First-principles data

| formula | case | theory | average nearest-neighbor distance [Å] | thickness between the outermost atoms [Å] | separation between a replacement atom and the closest atom in the rest of the thin film [Å] |
|---|---|---|---|---|---|
| MgHfAs₂ | (112̄0)-oriented film, thickness t ≈ 8 Å (ordered-cell indices), Bi substitution at the outermost As sites | GGA-PBEsol | 2.702 | 7.253 | 2.900 |